Calculated properties

| compound | space group | theory | result |
|---|---|---|---|
| trigonal Al$_{2}$K$_{2}$O$_{7}$Sb$_{2}$ | P$\bar{3}$m1, #164 | DFT-r2SCAN | Sb 5p electron count per atom (filled states) 1.7; antimony 5p band centre (filled states only, valence band top at zero) -2.82 eV; O 2p electron count per atom (filled states) 5.2; oxygen 2p band centre (filled states only, valence band top at zero) -2.11 eV |
| CdMn7O12 | Im-3 | r2SCAN+U | calculated VBM-to-CBM gap of the insulating spin channel 3.43 eV |
| Sc3Cu3Bi4 | I-43d | DFT-r2SCAN | energy above the convex hull 132 meV/atom; cohesive energy 3.67 eV/atom; ρ$_{calc}$ 8.93 g/cm^3; formation energy with SOC -0.336 eV/atom |
| CaPtTeO6 | P-31c | DFT-r2SCAN | EFG V$_{zz}$ (Ca) -1.65 ×10²¹ V/m²; asymmetry parameter η of the Ca EFG tensor 0.00; magnitude of the Ca quadrupole coupling constant 1.62 MHz; frequency of the uppermost Ca NQR line 0.348 MHz; EFG V$_{zz}$ (Te) 7.32 ×10²¹ V/m²; asymmetry parameter η of the Te EFG tensor 0.00 |
| monoclinic Au$_{6}$CuPd$_{2}$ | C2/m, #12 | DFT-r2SCAN | ΔE$_{f}$ -0.04 eV/atom |
| hexagonal As$_{4}$Co$_{6}$Zr | P$\bar{6}$m2, #187 | DFT-r2SCAN | mean atoms-in-molecules (AIM) basin volume for Zr 13.6 Å3; mean atoms-in-molecules (AIM) basin volume for Co 11.1 Å3; mean atoms-in-molecules (AIM) basin volume for As 15.7 Å3 |
| orthorhombic Ni$_{2}$RuSc$_{6}$ | Immm, #71 | DFT-r2SCAN | ΔE$_{f}$ -0.37 eV/atom |
| KTlPuCl6 | P-31c | r2SCAN+rVV10 | DOS effective mass m$_{d}$* of the conduction band 14 m0; effective density of states at the conduction band edge at room temperature 1.4e+21 cm⁻³; separation between the lowest conduction band and the next one of the same spin 0.00 eV; absolute energy difference between the majority- and minority-spin conduction band edges 1.05 eV; effective mass of holes 12 m0; hole DOS effective mass 7.1 m0 |
| orthorhombic Al$_{2}$RaS$_{4}$ | Cccm, #66 | r2SCAN+rVV10 shifted to the HSE06 gap | index of refraction along a at a wavelength of 589 nm 2.11; index of refraction for b-polarized light (589 nm) 2.07; index of refraction for c-polarized light (589 nm) 2.07 |
| monoclinic AlIn$_{3}$N$_{4}$ | Cm, #8 | DFT-r2SCAN | B/G 2.27; longitudinal wave speed c$_{L}$ 6.25 km s⁻¹; S-wave velocity V$_{S}$ 3.29 km s⁻¹; average elastic wave velocity v$_{m}$ 3.68 km s⁻¹; characteristic Debye temperature Θ 453 K; κ$_{ph}$,min 1.2 W/(m·K) |
| tetragonal NTiV$_{2}$ | P4/nmm, #129 | DFT-r2SCAN | unscreened plasma frequency 3.01 eV; RMS Fermi velocity 2.59 ×10⁵ m/s; product of resistivity and mean free path 16.3 ×10⁻¹⁶ Ω m²; smallest principal plasma frequency 1.92 eV; maximum plasma frequency 3.43 eV; electrical resistivity times electron mean free path (ρ·λ) for transport along the best axis 13.5 ×10⁻¹⁶ Ω m² |
| monoclinic C$_{13}$H$_{13}$ClFNO$_{6}$ | P2$_{1}$, #4 | r2SCAN+rVV10 | C 2p electron count per atom (filled states) 2.6; carbon 2p band centre (filled states only, valence band top at zero) -4.92 eV; H 1s electron count per atom (filled states) 0.7; hydrogen 1s band centre (filled states only, valence band top at zero) -5.22 eV; O 2p electron count per atom (filled states) 4.3; oxygen 2p band centre (filled states only, valence band top at zero) -3.88 eV |
| monoclinic KO$_{2}$Rb$_{3}$ | C2/m, #12 | r2SCAN+rVV10 | hole effective mass along the b axis 4.7 m0; effective mass of holes along c* 5.9 m0; m$_{h}$* along a 8.8 m0 |
| cubic CuMg$_{2}$Ni | Fm$\bar{3}$m, #225 | DFT-r2SCAN | density of states at the Fermi level 0.41 per eV per atom |
| trigonal O$_{8}$P$_{2}$PaRb$_{2}$ | P$\bar{3}$, #147 | DFT-r2SCAN | EFG V$_{zz}$ (Rb) -4.04 ×10²¹ V/m²; asymmetry parameter η of the Rb EFG tensor 0.00; magnitude of the Rb quadrupole coupling constant 13.1 MHz; frequency of the uppermost Rb NQR line 6.53 MHz; EFG V$_{zz}$ (P) -2.76 ×10²¹ V/m²; asymmetry parameter η of the P EFG tensor 0.00 |
| rhombohedral Np$_{3}$PuRb$_{4}$Se$_{8}$ | R$\bar{3}$m, #166 | r2SCAN+rVV10 | V/N 31.9 Å3/atom |